Within HSE, O vacancy with added H near the amorphous HfO$_{2}$/amorphous InGaZn$_{4}$O$_{7}$ interface (0.6 Å deep in a-InGaZn$_{4}$O$_{7}$, measured from interface 1) (remark: one site in one model; a metastable level; the glass itself may hold the carrier; the passivant doesn't stay bonded at the defect; includes a wider rearrangement of the stack; its depth differs with its charge; this method missed its lab check) is found to have a (+2/+1) charge transition level above the VBM of amorphous InGaZn$_{4}$O$_{7}$ of 1.54 eV.
an O vacancy with added N near the interface of amorphous Al2O3 on amorphous InGaZn4O7 (6.4 Å into the amorphous InGaZn4O7 from interface 1) was studied in TASK (remark: one site in one model; a metastable level in HSE06; the glass itself may hold the carrier; includes a wider rearrangement of the stack; the same calculation in HSE06 missed its lab check), where its (+1/0) charge transition level above the VBM of amorphous InGaZn$_{4}$O$_{7}$ equals 0.71 eV.